## Ga2PAs in Pmm2
GFN1-xTB (tight binding) results
energy relative to the Pm order with 56% unlike pairs: -1.748 meV/atom